rVV10 predicts that monoclinic SnMo$_{2}$S$_{4}$Te$_{2}$ (Cm) has a volume of 24.1 Å³/atom.
PET-MAD-S 1.6 (machine-learned potential) predicts that rhombohedral BaSrPCl (R3m) (remark: without LO-TO splitting) has a highest zone-center phonon frequency of 236 cm-1.
GGA-PBEsol gives tetragonal BaMn$_{2}$Al$_{2}$ (I4/mmm) (fixed BaMn$_{2}$Sn$_{2}$ cell) a density of states within about 0.2 eV of the Fermi level of 1.423 states/eV per atom and a largest spin moment on one atom of 3.735 μB.
r²SCAN predicts that rhombohedral CrBiS$_{2}$ (R$\bar{3}$m) has a volume of 21.9 Å³/atom.